1. Hf2CSi (space group Imm2): DFT (r2SCAN) lattice parameter a 3.105 angstrom, cell length b 7.553 angstrom, c-axis lattice parameter 4.954 angstrom
2. In3GaAl2N6 (space group Cm): DFT (PBE) lattice parameter a 12.38 angstrom, cell length b 3.347 angstrom, c-axis lattice parameter 8.028 angstrom
3. AlN (space group Fm-3m), C_N defect, 1 out of 16: DFT (PBEsol) lattice parameter a 4.063 angstrom, avg. dopant–NN distance (6 neighbors) 2.030 angstrom, ΔV_atom/V_atom 1.061 %
4. InGa2Al3N6 (space group P3m1), Mg_Al defect (site 1 of 3), Mg doping level: 11.1%: DFT (PBEsol) lattice parameter a 3.217 angstrom, c-axis lattice parameter 15.59 angstrom, avg. dopant–NN distance (4 neighbors) 2.078 angstrom, ΔV_atom/V_atom 0.789 %
5. HgZnS2 (space group P3m1), Ag_Hg defect (site 3 of 3), 1 out of 9: DFT (PBEsol) lattice parameter a 3.929 angstrom, c-axis lattice parameter 19.75 angstrom, avg. dopant–NN distance (4 neighbors) 2.427 angstrom, ΔV_atom/V_atom -1.012 %
6. HfTaB2 (space group P4/mmm): DFT (r2SCAN) lattice parameter a 3.318 angstrom, c-axis lattice parameter 4.690 angstrom
7. SrMgSe2 (space group R-3m), Br_Se defect, 7.14% Br doping, in-plane biaxial strain of -1.5%, (0001) orientation (pseudocubic {111}): DFT (PBEsol) lattice parameter a 4.063 angstrom, c-axis lattice parameter 20.54 angstrom, avg. dopant–NN distance (6 neighbors) 3.050 angstrom, ΔV_atom/V_atom 0.723 %
8. Cu3TaSe3S (space group R3m), Ti_Ta defect, 1 out of 4: DFT (PBEsol) lattice parameter a 7.797 angstrom, c-axis lattice parameter 9.783 angstrom, avg. dopant–NN distance (4 neighbors) 2.381 angstrom, ΔV_atom/V_atom -0.532 %
9. KFeSe2 (space group C2/c): DFT (PBEsol) lattice parameter a 7.116 angstrom, cell length b 11.52 angstrom, c-axis lattice parameter 5.423 angstrom
10. zinc blende CdSe: DFT (PBE) lattice parameter a 6.208 angstrom; vs observed: a = 6.05 Å (sphalerite, 298 K)
11. Tl6Sb5Bi (space group P-4m2): DFT (PBE) lattice parameter a 4.825 angstrom, c-axis lattice parameter 20.53 angstrom
12. Zr4WC5 (space group R-3m), Ti_Zr defect (site 1 of 2), 1 out of 16: DFT (PBE) lattice parameter a 3.270 angstrom, c-axis lattice parameter 39.94 angstrom, avg. dopant–NN distance (6 neighbors) 2.260 angstrom, ΔV_atom/V_atom -0.812 %
13. Ge2SbAuTe5 (space group P3m1): DFT (PBE) lattice parameter a 4.249 angstrom, c-axis lattice parameter 16.18 angstrom
14. WMoCuAl5 (space group P4/mmm): DFT (PBE) lattice parameter a 3.774 angstrom, c-axis lattice parameter 8.286 angstrom
15. Na4FeO4 (space group P-1): DFT (r2SCAN) lattice parameter a 5.707 angstrom, cell length b 5.720 angstrom, c-axis lattice parameter 8.108 angstrom
16. BeSiP2, (11-20) film, roughly 11 angstroms thick, using the ordered phase's crystallographic axes: DFT (PBEsol) lattice parameter a 6.208 angstrom, cell length b 6.244 angstrom, nearest-neighbor distance averaged over all atoms 2.151 angstrom, vertical distance between the top and bottom atoms 9.658 angstrom